| Crystal | Space group | System | Theory | Result | experiment |
|---|---|---|---|---|---|
| WMoSe2Te2 | P3m1 | - | PBE+D3(BJ) | a-axis length 3.387 Å; unit cell dimension c 13.25 Å; calculated density 8.741 g/cm^3; mean nearest-neighbor separation 2.601 Å | - |
| Ge2Ga2Te5 | #164 | (0001) in-plane biaxial strain of +1.5% | rev-vdW-DF2 | a-axis length 4.183 Å; unit cell dimension c 16.30 Å; calculated density 6.201 g/cm^3; mean nearest-neighbor separation 2.859 Å; min. Ge–1NN distance 2.918 Å; longest Ge bond length in the first coordination shell 2.986 Å | - |
| Sr3Fe8B6 | #69 | - | GGA-PBE | a-axis length 5.247 Å; lattice parameter b 9.754 Å; unit cell dimension c 16.46 Å | - |
| Y2Sc2InN5 | #139 | (001) in-plane biaxial strain of -0.8% | GGA-PBEsol | a-axis length 3.298 Å; unit cell dimension c 23.30 Å; calculated density 5.928 g/cm^3; mean nearest-neighbor separation 2.275 Å; min. Y–1NN distance 2.307 Å; longest Y bond length in the first coordination shell 2.528 Å | - |
| HfTaSe4 | - | freestanding sheet | GGA-PBE | a-axis length 3.620 Å; lattice parameter b 6.287 Å; mean nearest-neighbor separation 2.630 Å; height difference Δz between the highest and lowest atoms 3.257 Å | - |
| ordered GeS0.75Se1.25 | #5 | (001) in-plane biaxial strain of +1% | GGA-PBE | a-axis length 11.36 Å; lattice parameter b 6.001 Å; unit cell dimension c 11.09 Å; calculated density 3.784 g/cm^3; mean nearest-neighbor separation 2.321 Å; min. Ge–1NN distance 2.264 Å | - |
| ZnS | #186 | (0001) in-plane biaxial strain of +3% | GGA-PBEsol | a-axis length 3.900 Å; unit cell dimension c 42.49 Å; calculated density 4.048 g/cm^3; mean nearest-neighbor separation 2.327 Å; min. Zn–1NN distance 2.326 Å; longest Zn bond length in the first coordination shell 2.362 Å | unstrained ZnS (β, hexagonal 6mm, P63mc): density = 4.1 g/cm³ (single crystal) |
| La3Co8B2Si4 | #69 | - | GGA-PBE | a-axis length 5.280 Å; lattice parameter b 9.358 Å; unit cell dimension c 19.43 Å | - |
| Ruddlesden-Popper Sr2SnO4 | I4/mmm | -2% biaxial strain in the (001) plane | r²SCAN | a-axis length 3.982 Å; unit cell dimension c 12.82 Å; calculated density 5.847 g/cm^3; mean nearest-neighbor separation 2.144 Å; min. O–1NN distance 1.991 Å; longest O bond length in the first coordination shell 2.090 Å | unstrained Sr2SnO4 (K2MgF4 type, I4/mmm): a = 4.037, c = 12.53 Å |
| ordered MgGe0.5Si0.5O3 | #9 | - | GGA-PBEsol | a-axis length 10.31 Å; lattice parameter b 8.856 Å; unit cell dimension c 5.410 Å; calculated density 3.573 g/cm^3; mean nearest-neighbor separation 1.747 Å; interaxial angle β in the conventional cell 112.6 ° | - |
| orthorhombic Ba2LaCu3O7 | - | (001) in-plane biaxial strain of +1% | r²SCAN | a-axis length 3.920 Å; lattice parameter b 3.965 Å; unit cell dimension c 11.66 Å; calculated density 6.560 g/cm^3; mean nearest-neighbor separation 2.119 Å; min. La–1NN distance 2.506 Å | Ba2LaCu3O7 (La-123 structure, Pmmm): a = 3.923, c = 11.782 Å (X-ray diffraction, on the paper's own axes) |
| Pd3Ag3Sn2 | Pmm2 | - | GGA-PBE | a-axis length 4.736 Å; lattice parameter b 5.927 Å; unit cell dimension c 5.054 Å; calculated density 10.30 g/cm^3; mean nearest-neighbor separation 2.850 Å; min. Sn–1NN distance 2.836 Å | - |
| Ba3Ti2SnO9 | #65 | - | GGA-PBEsol | a-axis length 5.692 Å; lattice parameter b 17.08 Å; unit cell dimension c 4.038 Å; calculated density 6.518 g/cm^3; mean nearest-neighbor separation 2.148 Å; min. Ba–1NN distance 2.764 Å | - |
| Sc2Ge2Te5 | #164 | uniaxial strain ∥ [0001]: -2.4% | rev-vdW-DF2 | a-axis length 4.192 Å; unit cell dimension c 16.65 Å; calculated density 5.721 g/cm^3; mean nearest-neighbor separation 2.911 Å; min. Ge–1NN distance 2.955 Å; longest Ge bond length in the first coordination shell 2.986 Å | - |
| Ag2InTaO5 | #99 | at 5 gigapascals | r²SCAN | a-axis length 3.952 Å; unit cell dimension c 7.945 Å; calculated density 7.915 g/cm^3; mean nearest-neighbor separation 2.078 Å; min. Ag–1NN distance 2.468 Å; longest Ag bond length in the first coordination shell 2.667 Å | - |
| TmFe6Sb6 | #63 | - | GGA-PBE | a-axis length 8.897 Å; lattice parameter b 19.00 Å; unit cell dimension c 5.481 Å | - |
| Ti2NbN3 | P-3m1 | -1% biaxial strain in the (0001) plane | GGA-PBE | a-axis length 3.006 Å; unit cell dimension c 7.571 Å; calculated density 6.465 g/cm^3; mean nearest-neighbor separation 2.129 Å; min. Nb–1NN distance 2.199 Å; longest Nb bond length in the first coordination shell 2.199 Å | - |
| CuFeSe2 | #156 | (0001) in-plane biaxial strain of +0.75% | GGA-PBE | a-axis length 3.935 Å; unit cell dimension c 6.487 Å; calculated density 5.294 g/cm^3; mean nearest-neighbor separation 2.384 Å; min. Se–1NN distance 2.345 Å; longest Se bond length in the first coordination shell 2.444 Å | unstrained CuFeSe2 (eskebornite, Pm-3m): density = 5.35 g/cm³ (directly measured) |
| Ta2Nb4AsP5 | #8 | uniaxial strain ∥ [010]: -1% | r²SCAN | a-axis length 12.00 Å; lattice parameter b 3.309 Å; unit cell dimension c 10.13 Å; calculated density 8.290 g/cm^3; mean nearest-neighbor separation 2.535 Å; min. Ta–1NN distance 2.523 Å | - |
| ordered MoSe1.5Te0.5 | #156 | - | PBE+D3(BJ) | a-axis length 3.331 Å; unit cell dimension c 12.97 Å; calculated density 7.414 g/cm^3; mean nearest-neighbor separation 2.561 Å; min. Mo–1NN distance 2.526 Å; longest Mo bond length in the first coordination shell 2.703 Å | - |
| BeZn3Te4 | #8 | uniaxial strain ∥ [001]: +3% | GGA-PBE | a-axis length 14.87 Å; lattice parameter b 8.482 Å; unit cell dimension c 7.629 Å; calculated density 5.285 g/cm^3; mean nearest-neighbor separation 2.569 Å; min. Zn–1NN distance 2.657 Å | - |
| MgHgSe2 | P4/mmm | at 1.5 GPa | r²SCAN | a-axis length 3.950 Å; unit cell dimension c 5.620 Å; calculated density 7.249 g/cm^3; mean nearest-neighbor separation 2.793 Å; avg. NN distance at the Mg site (6 neighbors) 2.799 Å | - |
| W2Nb2Se7Te | Pm | +3% biaxial strain in the (001) plane | r2SCAN+D3(BJ) | a-axis length 6.081 Å; lattice parameter b 3.511 Å; unit cell dimension c 12.90 Å; calculated density 7.442 g/cm^3; mean nearest-neighbor separation 2.576 Å; min. W–1NN distance 2.531 Å | - |
| InGaS3 | #155 | - | r²SCAN | a-axis length 6.389 Å; unit cell dimension c 17.15 Å; calculated density 4.613 g/cm^3; mean nearest-neighbor separation 2.484 Å | - |